When orthorhombic CdHg₂SSe₂ in Cmc2₁, orthorhombic is calculated with r2SCAN+rVV10, the ρ is 7.05 g/cc, the ΔE vs. competing phases is 39 meV atom⁻¹ and the energy of cohesion is 2.27 eV atom⁻¹.

We ran r2SCAN+rVV10 on hexagonal rubidium silver telluride (RbAgTe) in P6₃/mmc, hexagonal and found that its total magnetic moment per atom is 0.00 Bohr magnetons per atom.

When tetragonal strontium calcium fluoride (SrCaF₄) in I4₁/amd, tetragonal is calculated with r2SCAN, the computed band gap E_g is 7.75 eV.

When orthorhombic gallium sesquiselenide is calculated with r2SCAN+rVV10, the computed band gap E_g is 1.07 eV. Measurements on Ga2Se3 (β, Cc) find a band gap of 2.04 eV (77 K, indirect, electroabsorption).

When hexagonal barium chromium nitride (Ba₃CrN₃) in P6₃/m, hexagonal (u: 7.0, double counting: following, bands: r2scan, kelvin: 600) is calculated with r2SCAN+DMFT at 600 K with U = 7 eV, the proportion of states on the magnetic ions at the poorer edge of the DMFT band gap, defined as 0 if the gap is absent or set by a broad band is 0.00 %.

We ran r2SCAN on rhombohedral strontium niobium oxide (Sr₆Nb₇O₂₁) in R-3, rhombohedral and found that its volume is 13.3 Å³/atom.

We ran PBEsol on the (0001) surface plane of rhombohedral MgTi₄Co₅ intermetallic in R-3m, rhombohedral and found that its work function Φ is 3.84 eV.

When trigonal Ti₃NbAl₂ intermetallic in P-3m1, trigonal is calculated with isotropic Eliashberg theory in PBEsol, the isotropic Eliashberg T_c is 4.8 K.

We ran diffusion Monte Carlo on cohesion (with LDA's fixed nodes) on zinc-blende aluminium antimonide and found that its DMC cohesive energy is 3.34 eV atom⁻¹. When it is measured, the cohesive energy is 3.6 eV per atom (zincblende, 298 K, atomization enthalpy from thermochemical data).

When L12 CoPt₃ is calculated with PBEsol+DMFT at 600 K with a fixed double counting, paramagnetic, the paramagnetic DMFT band gap is 0.0 eV, the maximum root-mean-square z component of the instantaneous local moment in DMFT is 1.98 μB and the maximum single-axis long-lived local moment of the paramagnetic phase from DMFT is 1.74 μB.

When monoclinic strontium tungsten nitride (SrWN₃) in P2₁/c, monoclinic is calculated with HSE06, the computed band gap E_g is 2.25 eV.

When orthorhombic Co₂SiO₄ (dicobalt silicate) in Imma, orthorhombic is calculated with r2SCAN+U, the E_f is -2.05 eV atom⁻¹. Experiment gives Co2SiO4 (orthorhombic, Pnma) a formation enthalpy of -1411 kJ/mol.

When orthorhombic MgB₄ (magnesium tetraboride) in Pnma, orthorhombic is calculated with a photovoltaic cell's simulation (drift-diffusion, with HSE06's gap and AMSET on r2SCAN's bands), the optical-to-electrical conversion efficiency under 638 nm laser irradiation is 7.2 %, the fill factor under 638 nm laser illumination is 60 %, the short-circuit current density J_sc normalized to laser irradiance at 638 nm is 480 mA/W and the open-circuit voltage under 638 nm laser illumination is 0.25 V.

When tetragonal spinel Cu₂GeO₄ is calculated with r2SCAN+U, the E_f is -1.27 eV atom⁻¹.

We ran r2SCAN on the (10-13) surface plane of hexagonal Sc₂Al intermetallic in P6₃/mmc, hexagonal and found that its work function Φ is 3.45 eV.

When trigonal CsNa₂O₆PrSb₂ in P-3, trigonal is calculated with r2SCAN+rVV10, the ρ is 4.66 g/cc.

We ran r2SCAN+rVV10 on monoclinic magnesium cadmium telluride (MgCd₂Te₃) in Cc, monoclinic and found that its total magnetic moment per atom is 0.00 Bohr magnetons per atom.

We ran r2SCAN on the (001) surface plane of orthorhombic lead lutetium sulfide (PbLu₂S₄) in Pnma, orthorhombic and found that its surface energy per unit area is 0.58 J/m².

We ran r2SCAN on D022-Ga₃Ti (001) and found that its surface energy per unit area is 1.55 J/m².

When tetragonal GeHf₃O₈ in I-42m, tetragonal is calculated with r2SCAN+rVV10, the ρ is 9.50 g/cc, the ΔE vs. competing phases is 10 meV atom⁻¹ and the energy of cohesion is 7.28 eV atom⁻¹.

We ran r2SCAN on Rh2CrSn in I4/mmm and found that its B_0 is 188 GPa.

We ran r2SCAN on the (111) surface plane of orthorhombic tantalum iron boride (TaFeB₃) in Cmcm, orthorhombic and found that its surface energy per unit area is 2.32 J/m².

We ran r2SCAN on rhombohedral Al₂Se₃ (dialuminum triselenide) in R-3c, rhombohedral and found that its total magnetic moment per atom is 0.00 Bohr magnetons per atom.

We ran r2SCAN+rVV10 on triclinic O₁₃Pb₄Sb₂Ti₂ in P1, triclinic and found that its E_f is -2.09 eV atom⁻¹.

We ran r2SCAN on Sc2Mn12GaGe11 in P-6m2 and found that its total magnetic moment per atom is 0.02 Bohr magnetons per atom.

When LaPdCuGa2 in P4/nmm is calculated with r2SCAN, the volume is 19.1 Å³/atom.

When orthorhombic NiSiTi (double counting: fixed, bands: r2scan, kelvin: 300) is calculated with r2SCAN+DMFT at 300 K with a fixed double counting, the proportion of states on the magnetic ions at the poorer edge of the DMFT band gap, defined as 0 if the gap is absent or set by a broad band is 0.00 %.

We ran r2SCAN on the (103) surface of Y2Se3 in Fddd and found that its surface energy per unit area is 0.50 J/m².

When CdAs2 in I4122 is calculated with r2SCAN+rVV10, the total magnetic moment per atom is 0.00 Bohr magnetons per atom.

When cubic Y₁₂Ni₆Pb intermetallic in Im-3, cubic is calculated with PBEsol, the ρ is 6.07 g/cc and the electronic density of states at the Fermi level N(E_F) is 1.11 per eV per atom.

We ran r2SCAN on ZrCuIn in F-43m and found that its shear modulus is 64 GPa and its elastic modulus (E) is 161 GPa.

When SrCaH4 in P21/m is calculated with r2SCAN, the volume is 13.3 Å³/atom.